According to r2SCAN+rVV10//rev-vdW-DF2, AlH2F on the (111) surface of iridium (remark: the same calculation in rev-vdW-DF2 missed its lab check on binding energies; a bond is so stretched that an adsorbate may be little more than its pieces) has a harmonic free energy of adsorption at 10 Pa and 200 °C of -3.41 eV, a harmonic free energy of adsorption at 10 Pa and 300 °C of -3.16 eV and a harmonic free energy of adsorption at 10 Pa and 400 °C of -2.91 eV. According to r2SCAN+rVV10, the band of the O-H stretch of hydrogen-bonded OH bonded to Si (the lower in wavenumber of 2 such; one mode per cell) at the reacting site after the step O-H* + SiMe3Cl → O-SiMe3* + HCl on amorphous SiO2 with 4.1 OH/nm² (1.5 nm² cell) (remark: such values missed their lab check in r2SCAN+rVV10; one small patch, and a learned potential made the glass; the product may have lower forms) has a wave number (harmonic) of 3427 cm^-1 and a ν̃_harm with H replaced by ²H of 2499 cm^-1. According to r2SCAN, an H atom (of a hydroxyl; nearest O at 0.984 and 2.06 Å; its O has Ga at 1.96 Å (which has 4 O), Zn at 2.04 Å (5 O), In at 2.52 Å (6 O)) at interstitial H (charge +1; as a hydroxyl; nearest metals Ga at 2.4 Å, Zn at 2.5 Å, In at 2.9 Å, Zn at 2.9 Å and Zn at 3.0 Å) in low-density amorphous structure of InGaZnO4 at 5.24 grams per cubic centimetre (remark: such values missed their lab check, which had only other elements; a learned potential made the glass; includes a lasting rearrangement of the glass) has a ²H NMR quadrupolar coupling parameter C_Q of 0.239 MHz and an electric field gradient asymmetry parameter of 0.04. According to r2SCAN, tetragonal (P42/nmc) HfO2 co-doped with Gd on 12.5% and Ti on 6.25% of the cation sites, with compensating vacancies on 3.12% of the O sites (stress-free, one quasi-random Hf26Gd4Ti2O62 cell) (remark: the same calculation in r2SCAN+rVV10 missed its lab check; the tetragonal cell is distorted, and is tetragonal only on average; nearer to cubic than to tetragonal) has an εr^S (static, mean) of 24.1, a smallest principal component of the clamped static dielectric tensor of 20.9, an ε2^S (static, ε1^S ≤ ε2^S ≤ ε3^S, principal values) of 25.3 and a largest principal static εr at constant strain of 26.0. At the r2SCAN level, an In atom (neighbours O at 2.06, 2.13, 2.20, 2.26 and 2.33 Å; nearest metal Zn at 3.05 Å; 2.18 Å from the defect) with the most spin in its sphere at an O vacancy (charge +1; the missing O was bonded to 4 In; nearest metals In at 2.2 Å, In at 2.3 Å, In at 2.4 Å, In at 2.5 Å and In at 3.2 Å) in amorphous In-Ga-Zn oxide (In:Ga:Zn = 4:2:3) (remark: a learned potential made the glass; it may ionize in a larger cell; this form is never the stable one in HSE06) shows an atomic s spin population ρs in the PAW sphere of 0.040 electrons, a l = 1 projected spin population in the atom's PAW augmentation sphere of 0.018 electrons and an atomic d spin population ρd within the PAW radius of 0.005 electrons. At the CCSD(T)//ωB97X-D3(BJ) level, the gas-phase ion-pair formation e⁻ + InH2 → InH⁺ + H⁻ + e⁻ (remark: not checked against measurements) shows a 0 K thermochemical threshold energy of 8.67 eV. According to ωB97M-V//ωB97X-D3(BJ), the gas-phase dissociative ionization e⁻ + SeCl(NEtMe) → SeCl + NEtMe⁺ (rearranged) + 2 e⁻ (remark: not checked against measurements) has a 0 K thermochemical threshold energy of 7.46 eV. According to PBE0-D3(BJ), the gas-phase reaction Co(MeCp)(CO)2 + NH3 → Co(NH2)(CO)2 + MeCpH has an absolute wavenumber of the transition state's imaginary normal mode of 446 cm^-1, a r‡(N···H), breaking of 1.603 Å, a r‡(Co···C), breaking of 3.168 Å, a C···H separation in the TS structure for the nascent bond of 1.194 Å and a Co···N separation in the TS structure for the nascent bond of 1.905 Å. According to rev-vdW-DF2, the surface reaction CH3CH2CH3_ads → CH3CHCH3_ads + H_ads on tetragonal MoSi2(110) terminated by both Mo and Si atoms (remark: this method missed its lab check) has a forward barrier Ea,fwd, referenced to the adsorbed reactant of 0.99 eV and an apparent activation energy relative to the gas-phase reactant of 0.50 eV. At the harmonic transition-state theory on optB88-vdW//rev-vdW-DF2 level, Nb–Br bond cleavage in adsorbed NbBr, leaving Nb* and Br*, on NbSi2(10-12) with Si termination (remark: the same calculation in rev-vdW-DF2 missed its lab check on barriers) shows a log₁₀ of the forward rate constant kf (s⁻¹) at 200 °C of 1.2, a log₁₀ of the forward rate constant kf (s⁻¹) at 300 °C of 3.2 and a log₁₀ of the forward rate constant kf (s⁻¹) at 400 °C of 4.5. According to PBEsol on rescaled r2SCAN geometries, a freestanding (110) thin film (t = 1.17 nm) of elemental tantalum (space group Im-3m) (5 atomic layers, with 6.5 O atoms/nm² adsorbed in an ordered layer on the top face) has a DOS at EF per conductor atom of 1.26 states/(eV atom). According to r2SCAN+rVV10, Ta_3 on α-Al2O3(0001) with 15.3 μ-OH per nm² (hydroxylated surface) (lowest heaped or upright form) has a smallest Ta-Ta separation within the cluster of 2.44 Å, a minimum distance to surface O atoms of 2.16 Å, a Bader net charge on the supported cluster (positive = electron-deficient) of 0.24 e, a net Hirshfeld spin moment of the cluster of 1.1 μ_B and an adhesion energy relative to the free cluster frozen in its supported geometry (positive = bound) of 2.71 eV. At the PBEsol level, the band of the symmetric Si-H stretch of SiH3 bonded to Si (2 modes per cell) at the reacting site after the step Si2H6(g) → SiH3* + SiH3* (at an adatom and the nearest rest atom (bare Si and bare Si)) on clean Si(111)-2×2 with adatoms (1.5 nm² cell) (remark: the product may have lower forms) shows an average length of the stretching bonds of 1.500 Å. At the rev-vdW-DF2 level, CFO(ads) → CO(ads) + F(ads) on the Rh(211) surface (remark: the saddle is mainly another motion than the bond's breaking) shows a d(C–F) at the transition state for the bond being cleaved of 1.42 Å, a TS imaginary mode frequency with a frozen slab (absolute value) of 57 cm^-1, a net charge on the adsorbate at the saddle point (Bader partitioning) of -0.37 e and a ZPE difference between transition state and initial state of -0.02 eV. At the RPBE on r2SCAN geometries level, Cu_Al in Ti2AlN (space group P63/mmc) (remark: not checked against measurements) shows a Cu impurity formation energy, referenced to bulk Cu and bulk Al of 0.92 eV. According to scalar-relativistic CCSD(T), an isolated neutral Cl–Cd atom pair (lowest electronic state found, classical scattering by the repulsive part of the potential, by centre-of-mass energy) (remark: not checked against measurements; the basis may hold a barely bound electron too tightly) has a cross section for momentum transfer at an energy of 3000 eV of 0.637 Å². According to ωB97M-V/SMD//B3LYP-D4, the second intermediate in the aqueous cleavage of the In-O bond of In(OH)2(H2O)-OIn(OH)2(H2O) (a cluster model of In2O3) by oxalic acid (3 further explicit waters, etchant at 1 mol/L, a path on which the metal first binds the new group; at this point: with the bond whole and a new group other than water on the metal) has an In-O Wiberg bond order (bond to the leaving group) of 0.34, an intrinsic atomic orbital partial charge on the central indium atom of 1.58 e and an IAO charge on the leaving O of -0.87 e. At the r2SCAN-D4//rev-vdW-DF2 level, the transfer of 2 VF5 units from the solid to the gas phase as V2F10 (chain structure, space group Pnma, 8 formula units per primitive cell) (remark: the same calculation in rev-vdW-DF2 missed its lab check on differences between like compounds) shows a ΔE_sub (static, no vibrations) of 69.3 kJ/mol and a latent heat of sublimation at 298 K, estimated by subtracting 2RT from the static energy of 64.3 kJ/mol. According to r2SCAN, interstitial H near the interface of amorphous ZrO2 on amorphous Al2O3 (0.6 Å into the amorphous Al2O3 from interface 1, bonded to 1 O at charge +1, bonded to 2 Zr at charge -1, Fermi level at the VBM of amorphous ZrO2, against H2 molecules) (remark: one site in one model; not checked against measurements) has a defect formation energy E_f for q = +1 of -2.10 eV, a defect formation energy E_f for q = 0 of 2.36 eV and a defect formation energy E_f for q = -1 of 3.83 eV. At the r2SCAN level, a Ga DB (As_2O back-bonded) near Al2O3/GaAs(001) with Ga termination (0.8 Å into the GaAs from interface 1, the upper cation-terminated (001) face of GaAs against Al2O3, total charge 0, reaction: Ga• + H2 → Ga-H + H) (remark: one path at one site in one model; the released atom ends up bonded, not free; the H2 is bound to the site; not checked against measurements) shows an Ea (forward) of 0.67 eV, a reverse activation energy of 0.81 eV and an energy of reaction (final minus initial state) of -0.14 eV. According to scalar-relativistic CCSD(T), an isolated pair of neutral F and Bi atoms (lowest electronic state found, relative to the separate atoms) (remark: not checked against measurements; lacks spin-orbit coupling, which matters here) has an interatomic potential at 0.9 Å of 149.9 eV, an interatomic potential at 1 Å of 94.27 eV, an interatomic potential at 1.1 Å of 57.29 eV, an interatomic potential at 1.2 Å of 33.55 eV, an interatomic potential at 1.3 Å of 18.57 eV and an interatomic potential at 1.4 Å of 9.226 eV. At the PBE0-D3(BJ)//ωB97X-D3(BJ) level, the gas-phase dissociative ionization e⁻ + MoCl5(SMe) → MoCl5⁺ + SMe + 2 e⁻ (remark: not checked against measurements) shows a 0 K thermochemical threshold energy of 10.02 eV. According to ωB97M(2)//PBE0-D3(BJ), the gas-phase reaction Al(CH3)2Cp → Al(CH3) + cyclo[CH(CH3)CHCHCHCH] (remark: not checked against measurements) has a reaction enthalpy ΔrH at T = 298 K of 223.5 kJ/mol. At the PBEsol (partly with r2SCAN force constants) + T-matrix and Boltzmann transport level, P_Hf in monoclinic hafnium(IV) oxide (space group P21/c) (charge +1, P relaxed off the site, no free-carrier scattering, averaged over directions) (remark: the same calculation in r2SCAN missed its lab check on dopants that give free carriers; the defect's scattering is probably a little low; the host's anharmonic force constants fit less well than usual) shows a defect concentration for a 10% reduction in lattice thermal conductivity at 300 K of 1.8e+19 cm^-3 and a defect concentration for a 50% reduction in lattice thermal conductivity at 300 K of 2.6e+20 cm^-3.